Simulation summary

GaN (gallium nitride), point defect Na_{Ga}, charge state 0, Cs symmetry, close to C3v by r²SCAN -> ⟨d(Na–N)⟩ over 4 N neighbors of the defect Na 2.206 Å, total spin moment m_spin 2 Bohr magnetons